DFT results

- Al3 Pt2 Ru2 Ti1 (P4mm): DFT-PBEsol lowest optical-branch frequency at the BZ center (negative for an imaginary mode) 72.27 cm-1
- Al2 Co2 Pb1 Si1 (Imma): DFT-r2SCAN lowest optical-branch frequency at the BZ center (negative for an imaginary mode) 71.17 cm-1
- Ge1 S3 Se3 Zr2 (P3m1), (10-10) in-plane biaxial strain of -1.5%: r2SCAN+rVV10 lowest optical-branch frequency at the BZ center (negative for an imaginary mode) 24.98 cm-1
- Au1 H5 Rb2 (I4mm), (001) in-plane biaxial strain of +3.6%: PET-MAD-S 1.6+D3(BJ) (machine-learned potential) lowest optical-branch frequency at the BZ center (negative for an imaginary mode) 71.61 cm-1
- In1 Ru1 Zr2 (P4/mmm), at 16 gigapascals: vdW-DF2 lowest optical-branch frequency at the BZ center (negative for an imaginary mode) 102.5 cm-1
- B1 Ir2 (Pnnm): DFT-r2SCAN lowest optical-branch frequency at the BZ center (negative for an imaginary mode) -72.35 cm-1
- Cs1 F6 In1 Zn1 (P312): SevenNet-l3i5 (machine-learned potential) lowest optical-branch frequency at the BZ center (negative for an imaginary mode) 54.31 cm-1
- Cs2Fe4Se3S (Amm2): DFT-r2SCAN lowest optical-branch frequency at the BZ center (negative for an imaginary mode) 62.17 cm-1
- NbCrN (P4/nmm), -1% uniaxial strain along [001]: DFT-HSE06 lowest optical-branch frequency at the BZ center (negative for an imaginary mode) 147.3 cm-1
- Al3 As3 B1 Sb1 (P3m1): DFT-PBEsol lowest optical-branch frequency at the BZ center (negative for an imaginary mode) 44.78 cm-1
- Al1 O6 Sr2 Zr1 (Fm-3m): DFT-PBEsol lowest optical-branch frequency at the BZ center (negative for an imaginary mode) 42.75 cm-1, EPC constant λ 0.153, average distance an electron travels between collisions at 300 K 6.607 nm
- Ba2 Br1 H3 (P-3m1): r2SCAN+D4 lowest optical-branch frequency at the BZ center (negative for an imaginary mode) 71.09 cm-1, direction-averaged optical dielectric constant 3.959, directionally averaged long-wavelength refractive index 1.990, signed birefringence (nε − nω) -0.094
- Ag1 F6 Sn1 (P-1), (001) in-plane biaxial strain of +1.5%: PET-OMAD-S (machine-learned potential) lowest optical-branch frequency at the BZ center (negative for an imaginary mode) 73.19 cm-1
- Ag1 Cs1 O2 (C2/c), using the RbAgO2 cell parameters: r2SCAN+D3(BJ) lowest optical-branch frequency at the BZ center (negative for an imaginary mode) 49.07 cm-1, direction-averaged optical dielectric constant 4.090, directionally averaged long-wavelength refractive index 2.022
- Cs1 In1 O4 Rb1 Tl1 (P2/m): DFT-PBEsol lowest optical-branch frequency at the BZ center (negative for an imaginary mode) 59.78 cm-1, direction-averaged optical dielectric constant 4.912, directionally averaged long-wavelength refractive index 2.216
- Ba2 Lu1 O6 W1 (C2/m): DFT-HSE06 lowest optical-branch frequency at the BZ center (negative for an imaginary mode) 97.28 cm-1
- F1 I1 O2 (Cc), +3% (010) biaxial strain, out-of-plane dimension fixed: r2SCAN+D3(BJ) (remark: doubtful: it relaxed to a cell whose proportions differ from the given one's by over 8%) lowest optical-branch frequency at the BZ center (negative for an imaginary mode) 79.72 cm-1
- Ni1 Si2 (Fm-3m), (110) in-plane biaxial strain of +2.25%: optPBE-vdW lowest optical-branch frequency at the BZ center (negative for an imaginary mode) 253.2 cm-1
- PbWO3 (Pm-3m): DFT-r2SCAN lowest optical-branch frequency at the BZ center (negative for an imaginary mode) 53.99 cm-1
- VCr2 (Fd-3m): DFT-r2SCAN lowest optical-branch frequency at the BZ center (negative for an imaginary mode) 215.8 cm-1
- ScHfZn4 (P4/mmm): DFT-PBEsol lowest optical-branch frequency at the BZ center (negative for an imaginary mode) 85.31 cm-1, phonon-limited basal-plane resistivity at 300 K 15.54 micro-ohm cm, c-axis ρe-ph at 300 K 24.83 micro-ohm cm, EPC constant λ 0.405, average distance an electron travels between collisions at 300 K 5.745 nm
- orthorhombic Sb2Se3 (Pnma): DFT (LDA) lowest optical-branch frequency at the BZ center (negative for an imaginary mode) 15.37 cm-1
- HgZn3TeSe3 (Pm): Stillinger-Weber (force field) lowest optical-branch frequency at the BZ center (negative for an imaginary mode) 58.80 cm-1
- B1 P1 Si2 (I-42d), at 8 gigapascals: DFT-r2SCAN lowest optical-branch frequency at the BZ center (negative for an imaginary mode) 210.2 cm-1